First-principles data

Within PW6B95-D3(BJ)//ωB97X-D3(BJ), the gas-phase ligand exchange Pt(MeCp)(CH3)3 + BCl3 → Pt(MeCp)(CH3)2Cl + BCl2CH3 (remark: not checked against measurements; part of the path wasn't followed, so the barrier may be higher) is found to have a H(TS) − H(separated reactants) at 298 K on the singlet (S = 0) surface of 62.6 kJ/mol.
Within r²SCAN-D4//ωB97X-D3(BJ), the addition OsO4(g) + H2O(g) → OsO3(OH)2(g) (remark: not checked against measurements) is found to have a H(TS) − H(separated reactants) at 298 K on the singlet (S = 0) surface of 93.4 kJ/mol.